Calculations on an O vacancy near the nitrided SiO2/4H-SiC interface (polar faces) (nitrided SiO2/4H-SiC(0001) interface 1 (Si face), 3.9 Å into the a-SiO2, site coordinated by 2 Si) with HSE06 hybrid DFT (remark: one site in one model; one charge is only metastable; this method missed its lab check) yield a thermodynamic transition level ε(+1/0) relative to the 4H-SiC valence band maximum of -0.04 eV, a depth of the +1/0 charge transition level below the conduction band edge of 4H-SiC of 3.17 eV, an ε(+1/0) − E_VBM, a-SiO2 of 2.48 eV, an E_CBM(a-SiO2) − ε(+1/0) of 4.99 eV, a thermodynamic transition level ε(0/-1) relative to the 4H-SiC valence band maximum of 3.43 eV and a depth of the 0/-1 charge transition level below the conduction band edge of 4H-SiC of -0.29 eV.

With r2SCAN meta-GGA, we obtain for an interstitial H atom close to the interface between Al2O3 and 4H-SiC(0001) (4.9 Å into the amorphous Al2O3 from interface 1, the Si face, (0001), of 4H-SiC against Al2O3, bonded to 1 O at charge +1, bonded to 2 Al at charge -1) (remark: one site in one model; one charge is only metastable; the same calculation in HSE06 missed its lab check) a thermodynamic transition level ε(+1/0) relative to the 4H-SiC valence band maximum of 2.98 eV.